DFT results

A Ga atom (neighbours O at 1.80, 1.86, 1.86 and 1.92 Å; nearest metal Ga at 2.72 Å; 2.75 Å from the defect) at an O vacancy (charge +2; the missing O was bonded to 2 Ga and 1 Zn; nearest metals Ga at 1.6 Å, Zn at 1.9 Å, Zn at 2.5 Å, Ga at 2.8 Å and Zn at 3.1 Å) in InGaZnO4 (amorphous) was studied in LAK ΔSCF on r2SCAN geometries (remark: not checked against measurements; a learned potential made the glass; includes a lasting rearrangement of the glass; without the cell's charged background, about 0.2 eV higher per unit of positive charge), where its core-level Ga 2p binding-energy shift (relative to its element's mean in the defect-free film) equals 0.19 eV.

A Ga atom (neighbours O at 1.90, 1.93, 1.99, 2.04, 2.07 and 2.20 Å; nearest metal Ga at 2.80 Å) in Ga2O3 (amorphous) (defect-free, quenched sample 4) was studied in HSE06 ΔSCF on r2SCAN geometries (remark: not checked against measurements; a learned potential made the glass), where its core-level Ga 2p binding-energy shift (relative to its element's mean in the defect-free film) equals -0.10 eV.